When PtGeS (P2_1/m) is calculated with r2SCAN meta-GGA, the magnetic moment is 0.0 μB/atom. We ran r2SCAN meta-GGA on calcium oxyapatite (Ca10O(PO4)6) and found that its magnetic moment is 0.0 μB/atom. We ran r2SCAN meta-GGA on BaP8 (C2/m) and found that its magnetic moment is 0.0 μB/atom. When Ba6PdPt (R-3) is calculated with r2SCAN meta-GGA (remark: the magnetic order is undecided), the magnetic moment is 0.0 μB/atom. We ran r2SCAN meta-GGA on LiPaN2 (I4_1/amd) and found that its magnetic moment is 0.0 μB/atom. When rhombohedral BaTiO3 (R3m) is calculated with DFT-LDA, the magnetic moment is 0.0 μB/atom. When LiYGe (Pnma) is calculated with r2SCAN meta-GGA, the magnetic moment is 0.0 μB/atom. We ran r2SCAN+rVV10 on RbAsS2 (C2/c) and found that its magnetic moment is 0.0 μB/atom.